cubic elemental selenium (space group Pm-3m) / LDA / bulk modulus B0 88 GPa; vs experimental value: Se (P3121): bulk modulus 8.3 GPa (298 K)
trigonal MoW2S4Se2 (space group P3m1), +1% uniaxial strain along [0001] / GFN1-xTB (tight binding) / mean atomic volume 18 A^3/atom
rocksalt hafnium(IV) carbide / PBE (remark: without LO-TO splitting) / highest-frequency Γ mode without LO–TO splitting 426 cm-1
diamond cubic elemental silicon / PBEsol / shear modulus (VRH average) 61.62 GPa / isotropic Young's modulus in the Voigt–Reuss–Hill (VRH) scheme 151.7 GPa / second-order elastic constant C11 156.7 GPa / second-order elastic constant C12 62.40 GPa / second-order elastic constant C44 73.69 GPa; vs experimental value: shear modulus 67 GPa (polycrystal, 298 K), Young's modulus 160 GPa (diamond), C11 165 GPa (cubic, single crystal, 298 K), C12 64 GPa (single crystal, 300 K), C44 80 GPa (cubic)
L12 Au3Pt, +1% uniaxial strain along [111] / revPBE (remark: doubtful: the k-mesh, or the interpolation on it, may be too coarse) / D(E) averaged from about 0.2 eV below to about 0.2 eV above EF 0.459 states/eV per atom / mean Fermi speed 6.669 10⁵ m/s
In2Ga3Sb5 (space group I-4m2) / vdW-DF-cx / mean atomic volume 32 A^3/atom
tetragonal tantalum disilicide (space group I4/mmm) / MACE-MPA-0 (machine-learned potential) / ΔEf -0.4 eV per atom; vs experimental value: TaSi2 (P6222): formation enthalpy -27.9 kcal/mol (298 K)
A15 Mo3Ge / PBE / bulk modulus B0 237 GPa
SiGe (space group Cm), +1.2% uniaxial strain along [010] / LDA / me* 0.26 m_e
cubic In2PdLi (space group Fm-3m) / PBEsol / mean atomic volume 17 A^3/atom
trigonal Ge2Ga2Te5 (space group P-3m1) / rVV10 / D_calc 5.965 g/cm³ / mean nearest-neighbor separation 2.887 Å / a-axis lattice constant 4.207 Å / c-axis length 16.76 Å / mean Ga-site bond distance (CN = 6) 2.978 Å
monoclinic ordered In0.5Al0.5Sb (space group Cm), +0.75% biaxial strain in the (010) plane / optB88-vdW / me* 0.03 m_e
orthorhombic VTi2HfO8 (space group Cmmm), +1.6% biaxial strain in the (010) plane, other dimensions held / LDA (remark: doubtful: the average over energy may be far from the value at the Fermi level itself, and can even change the other way) / D(E) averaged from about 0.4 eV below to about 0.4 eV above EF 0.296 states/eV per atom / spin polarization near the Fermi level 76.97 %
LaAgSTe (space group P21/c) / PBE0@PBE / theoretical lowest direct band-gap energy E_dir 2.127 eV
cubic AgAu (space group Pm-3m) / PBE (remark: doubtful) / mean Fermi speed 11.35 10⁵ m/s
Cd3Hg3S4Se2 (space group Cm) / SevenNet-0 (machine-learned potential) / shear modulus (VRH average) 12.83 GPa / isotropic Young's modulus in the Voigt–Reuss–Hill (VRH) scheme 35.30 GPa